When AgScV2Te4 [P21/m] is calculated with HSE, the calculated least direct gap is 1.54 eV, the density is 6.15 g/cm³ and the energy above competing phases is 36 meV/atom.